- monoclinic ZrO2 (space group P21/c), Ca on Zr's site next to Ti on Zr's site, charge -1, spin 1/2, about C1 symmetry, nucleus: Zr with 7 O at 2.05 to 2.22 Å, 2.2 Å from the atom with the most spin: DD-PBE0 on HSE06 geometries (remark: this charge is never the stable one; the isotropic part is numerically unsure by about 3 MHz; the isotropic part lacks core polarization) ⁹¹Zr Fermi contact term A_iso 6.17 MHz